{"formula": "Sc2PbSnO6", "sg": "R3", "case": "+1% biaxial strain in the (0001) plane", "xc": "HSE06", "remark": "without LO-TO splitting", "highest zone-center phonon [cm-1]": 657}
{"formula": "orthorhombic SrCaRh2Zn intermetallic", "sg": "Imm2", "xc": "HSE06", "density of states within about 0.2 eV of the Fermi level [states/eV per atom]": 0.270}
{"formula": "rhombohedral PbGe2Si7", "sg": "R3m", "xc": "HISS+SOC", "calculated band gap [eV]": 0.00}
{"formula": "CdZn3STe3", "sg": "Amm2", "xc": "GGA-PBEsol", "electron effective mass [m_e]": 0.10}